According to r²SCAN+D3(BJ)-ATM, CdSiBr6 (R-3, #148) has an E_form of -0.92 eV per atom. According to r2SCAN meta-GGA, InSnRbBr2Cl4 (C2, #5) has an E_form of -1.44 eV per atom. According to DFT (PBEsol), ZnPtBa2 (Amm2, #38) has an E_form of -0.48 eV per atom. At the HSE06 hybrid DFT level, AlAgMo3Ti3 (R3, #146) shows an E_form of -0.02 eV per atom. At the AM05 level, ZnPd3Mg2 (P4/mmm, #123) shows an E_form of -0.64 eV per atom. According to optB88-vdW, PdTiGe (P-62m, #189) has an E_form of -0.63 eV per atom. At the HSE06 hybrid DFT level, NiRhSc2 (P4/mmm, #123) shows an E_form of -0.88 eV per atom. According to DFT (PBEsol), AgPdIn2Bi2 (F222) has an E_form of -0.13 eV per atom. At the DFT (PBEsol) level, HfFe2Pd9 (P-3m1) (remark: not the ground state) shows an E_form of -0.33 eV per atom. At the DFT-LDA level, SrSnPbTe3 (Imm2) (remark: doubtful: it includes the strain energy of another functional's geometry) shows an E_form of -0.77 eV per atom. At the r²SCAN+rVV10 level, Sn2Pb3SeTe4 (I4mm, #107) shows an E_form of -0.43 eV per atom. According to PET-OMat-S (machine-learned potential), Ga2AuV (P4/mmm, #123) has an E_form of -0.09 eV per atom. According to HSE06 hybrid DFT, YInO2 (R-3m, #166) has an E_form of -1.65 eV per atom. At the r2SCAN meta-GGA level, NaAsS2 (Cc, #9) shows an E_form of -0.74 eV per atom. According to DFT-LDA, CuPtMg4 (I422, #97) has an E_form of -0.42 eV per atom. At the SevenNet-l3i5+D3(BJ) (machine-learned potential) level, ZnSr2O3 (Imm2, #44) (remark: doubtful) shows an E_form of -2.34 eV per atom.